Simulation summary

Q: What does r2SCAN give for GdB12 (Fm-3m)?
A: The plasma frequency is 4.45 eV, the rms Fermi velocity is 8.63 ×10⁵ m/s and the resistivity times mean free path is 22.8 ×10⁻¹⁶ Ω m².

Task: estimate the r2SCAN result for ScRh4Sn3 (I4/mmm).
Answer: absorption of a small sphere in water (400 to 700 nm) 14 μm²/μm³ and absorption of a small sphere in water (700 to 1350 nm) 6.5 μm²/μm³

Task: estimate the r2SCAN result for orthorhombic CaIn6Bi (Cmmm).
Answer: width of hyperbolic range 0.00 eV and mean interband ε2 from 800 to 2500 nm 79

Task: estimate the r2SCAN+U+rVV10 shifted to the HSE06 gap result for monoclinic Li2MnUCl8 (P2/m).
Answer: refractive index at long wavelengths 1.77, electronic permittivity 3.14, refractive index at 589 nm 1.80, birefringence at long wavelengths 0.053, birefringence at 589 nm 0.058 and Abbe number 37

Task: estimate the r2SCAN result for monoclinic La2Co2Ge2N (C2/m).
Answer: net magnetic moment 0.3 μB/atom

Task: estimate the r2SCAN+U result for Lu2MgCrO6 (P-1).
Answer: quadrupole coupling size (Mg) 7.40 MHz, highest NQR line (Mg) 2.17 MHz, field gradient Vzz (Cr) -9.46 ×10²¹ V/m², field gradient's asymmetry (Cr) 0.11, quadrupole coupling size (Cr) 34.3 MHz and highest NQR line (Cr) 17.2 MHz

Task: estimate the r2SCAN result for tetragonal Pd3Al (I4/mcm).
Answer: bulk modulus 175 GPa

Q: What does r2SCAN+rVV10 give for monoclinic La4PTe2Se (P2/m)?
A: The field gradient Vzz (P) is 0.26 ×10²¹ V/m², the field gradient's asymmetry (P) is 0.97, the field gradient Vzz (Se) is -0.62 ×10²¹ V/m² and the field gradient's asymmetry (Se) is 0.33.

Q: What does r2SCAN give for tetragonal Y12ZrIn3 (P4/mmm)?
A: The resistivity times mean free path along worst axis is 40.2 ×10⁻¹⁶ Ω m² and the spin polarisation of current is 42 %.

Task: estimate the r2SCAN result for NbNi15Al4 (P4/mmm).
Answer: states at the Fermi level 0.47 per eV per atom

Q: What does r2SCAN give for tetragonal MgPd15Bi4 (P4/mmm)?
A: The mean Bader charge (Mg) is 1.61 e, the mean Bader charge (Pd) is -0.29 e and the mean Bader charge (Bi) is 0.68 e.

Task: estimate the r2SCAN with spin–orbit coupling result for tetragonal Na3Sr2F7 (I4/mmm).
Answer: valence spin splitting 0.00 meV, valence spin splitting coefficient α 0.00 eV Å, conduction spin splitting 0.00 meV and conduction spin splitting coefficient α 0.00 eV Å